First-principles data

[r2SCAN+rVV10] Rb2MgMnF6 (space group Fm-3m): largest spin moment on one atom = 4.434 μB
[rVV10] CrSeI (space group Pmmn, no. 59): net moment = 1.00 μB/atom
[r2SCAN meta-GGA] TaMoSe3Te, Ga substituting for Mo (next to 3 Se and 3 Te) in a sheet, 1 in 6 (remark: doubtful): work function = 5.17 eV
[PET-OMat-S (machine-learned potential)] L12-ordered Fe₃Pt(3 1 1) surface, 5.5 Å film: surface energy = 2.22 J/m2